First-principles data

GGA-PBEsol run on Ru GB diffusion in bcc Mo (along the Σ3(112)[1-10] STGB) (remark: the same calculation in r2SCAN missed its lab check) finished: segregation energy relative to the most stable site in bulk Mo (negative = favourable) = -0.42 eV